r²SCAN+rVV10 predicts that calcium- and zirconium-codoped wurtzite AlN, with 8.33% and 8.33% of cation sites occupied, respectively ((0001) film at +3% biaxial strain, one quasi-random Al40Ca4Zr4N48 cell) has a mean net Bader charge of Al of 2.49 e, a mean net Bader charge of Ca of 1.45 e, a mean net Bader charge of Zr of 2.31 e and a mean net Bader charge of N of -2.39 e.
r²SCAN ΔSCF gives a defect pair of interstitial O and a W-on-In substitution in bixbyite In2O3 (charge +3, on the In site with 6 O at 2.13 to 2.23 Å, atom: O with 1 O at 1.47 Å, 1 W at 2.02 Å and 1 In at 2.23 Å, part of the defect) (remark: such values missed their lab check) an O 1s binding energy shift with respect to the pristine bulk of 3.90 eV, an O 1s initial-state CLS vs. defect-free bulk of 3.71 eV and a final-state contribution to the O 1s core-level shift relative to the perfect crystal of 0.19 eV.
DFT (LDA) predicts that zinc- and titanium-codoped wurtzite GaN, with 16.7% and 16.7% of cation sites occupied, respectively (stress-free, one quasi-random Ga32Zn8Ti8N48 cell) (remark: not checked against measurements) has a longitudinal bulk acoustic wave velocity along the c axis, open circuit of 7.54 km s⁻¹.
CCSD(T)//ωB97X-D3(BJ) predicts that the gas-phase electron-impact dissociative ionization e + CrOF → CrO⁺ + F + 2e (remark: not checked against measurements; some of this molecule's thresholds have a large triples correction; spin-contaminated) has a 0 K thermochemical threshold energy of 13.95 eV.